First-principles data

* Fr5H3I2 in C2/m: r2SCAN+rVV10 electrons per atom (filled shells, H 1s) 1.6, band centre from the valence band top (filled shells, H 1s) -0.42 eV, electrons per atom (filled shells, I 5p) 5.7, band centre from the valence band top (filled shells, I 5p) -2.13 eV
* orthorhombic YbNi₅Si₃ in Pnma: r²SCAN electrons per atom (filled shells, Si 3p) 3.0, band centre from the Fermi level (filled shells, Si 3p) -4.15 eV